First-principles data

hexagonal PtAl<sub>3</sub> (space group P6<sub>3</sub>/mmc) by HSE03 -> computed band gap E<sub>g</sub> 0.0 eV
monoclinic Rh<sub>10</sub>SnGe<sub>5</sub> (space group Pm), under biaxial strain of +3% in the (001) plane, other dimensions fixed by HSE06 -> computed band gap E<sub>g</sub> 0.0 eV
rhombohedral Pd<sub>2</sub>NiSb<sub>4</sub> (space group R-3m) by HSEsol -> computed band gap E<sub>g</sub> 0.0 eV
tetragonal BaSr<sub>2</sub>CaMg<sub>4</sub>Co<sub>4</sub>Cd<sub>8</sub> (space group I4/mmm) by HSEsol -> computed band gap E<sub>g</sub> 0.0 eV